First-principles data

AlSb (aluminium antimonide) (F-43m), 1/6[11-2](111) slip, glide set, ε_zz = +3% with z normal to the slip plane, energies as enthalpies at the resulting constant σ_zz by PBEsol on r²SCAN geometries (remark: not checked against measurements) → γ_usf with in-plane atomic positions held fixed and relaxation along the plane normal 1006 mJ/m², GSFE at full slip (normal relaxation only) 19.9 mJ/m²
CdTe (cadmium(II) telluride) (F-43m), 1/2[1-10](111) slip, shuffle set, p = 2×10²⁰ cm⁻³ by r2SCAN (remark: not checked against measurements) → γ_usf with in-plane atomic positions held fixed and relaxation along the plane normal 478 mJ/m², normalized displacement at the GSFE curve maximum, with atoms relaxed only normal to the fault plane 0.5, ideal shear strength (atoms relaxed only normal to the slip plane) 3.54 GPa
InAs (indium(III) arsenide) (P63mc), 1/3[-12-10](10-10) slip, interlayer distance across the slip plane: 2.49 Å by PBEsol on r²SCAN geometries (remark: not checked against measurements) → unstable SFE with both in-plane and out-of-plane relaxation 709 mJ/m²
PtGe (platinum monogermanide) (Pnma), shear displacement by [100] across the (010) plane, cut between planes with d = 1.86 Å, axes chosen so that c > a > b by PBEsol on r²SCAN geometries (remark: not checked against measurements) → γ_usf with in-plane atomic positions held fixed and relaxation along the plane normal 1639 mJ/m²